Computed values

compound & symmetry & system & method & remark & result \\
\hline
orthorhombic CsCuSe & Cmcm & (100)-oriented surface, 10.9 Å film & hybrid DFT (HSE06) & - & CBM depth below vacuum 1.20 eV \\
orthorhombic Hg4MgSeTe4 & Imm2 & neutral Se-on-Hg antisite defect (site 1 of 4), 30-atom cell, from the pure elements & DFT (r2SCAN) & - & ΔE_f 1.48 eV \\
Hf3N2O3 & Cmc21 & neutral N vacancy (3-fold site), 32-atom cell & DFT (PBEsol) & doubtful & net μ_spin per cell 0.500 μ_B; largest local spin magnetic moment μ_spin 0.039 μ_B \\
monoclinic Se4VZr & P2/m & As replacing Se (next to 1 V and 2 Zr), 25% As & r2SCAN+D3(BJ) & - & lattice constant a 5.959 angstrom; unit-cell parameter b 3.547 angstrom; unit-cell edge length c 6.231 angstrom; mean distance between the dopant and its 3 nearest neighbours 2.611 angstrom; change in average atomic volume -3.474 % \\